Simulation summary

monoclinic HfO2 (P21/c), Nb on Hf's site, net spin 0 μB at charge +1 and 1 μB at charge 0 / DD-r²SCAN / (+1/0) level relative to the valence band maximum 4.12 eV / (+1/0) level's depth below the conduction band minimum 2.46 eV
alpha-Si3N4, Ti in an interstitial position (Ti(i)) / DD-RSH-CAM (remark: a lower state may be missing; less sure for a partly filled d or f shell; this method missed its lab check) / (+3/+2) level relative to the valence band maximum 0.92 eV / (+3/+2) level's depth below the conduction band minimum 6.33 eV / (+2/+1) level relative to the valence band maximum 4.61 eV / (+2/+1) level's depth below the conduction band minimum 2.64 eV / (+1/0) level relative to the valence band maximum 5.63 eV / (+1/0) level's depth below the conduction band minimum 1.62 eV
zinc blende Ge0.5Si0.5, Ir replacing Si (IrSi) / G₀W₀@r²SCAN + r²SCAN relaxation energies (remark: spin-orbit coupling matters here, and is left out; less sure for a partly filled d or f shell; not converged with the cell's size; not checked against measurements) / (+1/0) level relative to the valence band maximum 0.50 eV / (0/-1) level relative to the valence band maximum 0.98 eV
4H-SiC (P63mc), complex of a C vacancy and H in an interstitial position (V(C)–H(i)), in its lowest form at each charge / DD-r²SCAN (remark: not checked against measurements) / (+3/+1) level relative to the valence band maximum 0.95 eV / pressure coefficient of the energy separation from the VBM up to the (+3/+1) level -6 meV/GPa / ∂(E_CBM − ε(+3/+1))/∂P 9 meV/GPa
wurtzite GaN, Sr replacing Ga (SrGa), in its lowest form at each charge / r²SCAN (remark: not checked against measurements) / (0/-1) level relative to the valence band maximum 0.40 eV / pressure coefficient of the energy separation from the VBM up to the (0/-1) level 2 meV/GPa / ∂(E_CBM − ε(0/-1))/∂P 34 meV/GPa
Mg on Mo's site in free-standing monolayer 2H-MoTe2 / r²SCAN+rVV10 + SOC (remark: such values missed their lab check) / (0/-1) level relative to the valence band maximum 0.37 eV / (0/-1) level's depth below the conduction band minimum 0.66 eV / CTL (0/-1) w.r.t. vacuum -4.57 eV / (-1/-2) level relative to the valence band maximum 1.25 eV / (-1/-2) level's depth below the conduction band minimum -0.22 eV / CTL (-1/-2) w.r.t. vacuum -3.69 eV
orthorhombic GeSe, Ga replacing Ge (GaGe) / HSE06 (remark: a charge may not be stable; not checked against measurements) / (+1/0) level relative to the valence band maximum 0.43 eV / (+1/0) level's depth below the conduction band minimum 0.93 eV / (0/-1) level relative to the valence band maximum 0.45 eV / (0/-1) level's depth below the conduction band minimum 0.90 eV
2H-WSe2 (P63/mmc), Ti in an interstitial position (Ti(i)) / HSE06 (remark: a lower state may be missing; a less sure level; less sure for a partly filled d or f shell; this method missed its lab check) / (+2/+1) level relative to the valence band maximum 1.09 eV / (+2/+1) level's depth below the conduction band minimum 0.43 eV